Simulation summary

TASK gives an O vacancy near the interface of amorphous SiO2 on amorphous InGaZnO4 (1.3 Å into the amorphous InGaZnO4 from interface 1, at a site bonded to 1 Ga + 2 In) (remark: one site in one model; a metastable level in HSE06; not converged with the cell's size; the same calculation in HSE06 missed its lab check) a (+1/0) charge transition level above the VBM of amorphous InGaZnO₄ of 1.47 eV.

TASK predicts that a vacant O site with 2 N occupying 2 adjacent O sites, near the amorphous Al₂O₃/amorphous InGaZnO₄ interface (z = 6.4 Å into amorphous InGaZnO₄, with z = 0 at interface 1) (remark: one site in one model; includes a wider rearrangement of the stack; an unsure charge correction; the same calculation in HSE06 missed its lab check) has a (+4/+3) charge transition level above the VBM of amorphous InGaZnO₄ of 1.21 eV.